Computed values

At the HISS level, Zn_i at the a-SiO2/a-InGaZnO4 interface (model no. 2) (depth of 0.7 Å in amorphous SiO2 from interface 1, 4 O neighbor(s) in charge state +2, 4 O neighbor(s) in charge state 0) (remark: one site in one model; a metastable level in HSE06; includes a wider rearrangement of the stack; the same calculation in HSE06 missed its lab check) shows a (+1/0) charge transition level above the VBM of amorphous InGaZnO4 of 2.60 eV.